1. NbIrGe [Pnma]: r2SCAN G-modulus 103 GPa, modulus of elasticity 270 GPa
2. (110)-oriented SrZnGe2 surface [Cmcm]: r2SCAN E_surf 0.7 J m⁻²
3. TaVO4 [I4_1md]: HSE06 average volume per atom 11 Å3/atom
4. Cu2HgGeTeSe3 [Cm]: r2SCAN+rVV10 average volume per atom 24 Å3/atom
5. BiTa63N64 [Fm-3m]: r2SCAN crystallographic density Dx 15.02 g/cm³, energy above the lowest-energy combination of other phases 401 meV/atom, cohesive energy per atom 7.27 eV atom⁻¹, density of states at the Fermi level 0.28 per eV per atom
6. (103)-oriented BaAu2Zn2 surface [P4/nmm]: r2SCAN+rVV10 work function 3.4 eV
7. (001)-oriented NaAu4Cd2 surface [I4/mmm]: r2SCAN E_surf 0.9 J m⁻²
8. La3Zn2 [I4/mmm]: r2SCAN crystallographic density Dx 6.34 g/cm³, energy above the lowest-energy combination of other phases 4 meV/atom, cohesive energy per atom 3.22 eV atom⁻¹, density of states at the Fermi level 0.88 per eV per atom
9. (0001)-oriented O3-NaVO2 surface, slab: large: r2SCAN ΔE_OH* (r2SCAN) -1.467 eV
10. (100)-oriented NbRuB3 surface [Cmcm]: r2SCAN (remark: on (100), with the saddle 0.71 eV below the gas) energy barrier for dissociating gaseous H2O on the surface (r²SCAN) 0.00 eV
11. Fe6AlGe [R-3m], (0001) surface: r2SCAN work function 4.5 eV
12. Ba2SrAl3N5 [P-1], no spin: r2SCAN E_f -1.2 eV atom⁻¹